According to r2SCAN, Al-doped 4H-SiC (N_Al = 10^18.1 cm⁻³, T_growth = 1350 °C, anion share = 1) has a log₁₀ of the free-hole density n_h in cm⁻³ of 17.52 and a supersaturation of the dopant of -0.962 eV.

At the r2SCAN level, ZnTe doped to 10^19 cm⁻³ with lithium and grown at 1000 °C with the anion chemical potential a fraction 1 of the way from the anion-poor to the anion-rich limit shows a log₁₀ of the free-hole density n_h in cm⁻³ of 19.54, an acceptor ionization energy E_A of 0.0447 eV, a log₁₀ solid solubility (cm⁻³) of 20.75 and a supersaturation of the dopant of -0.669 eV.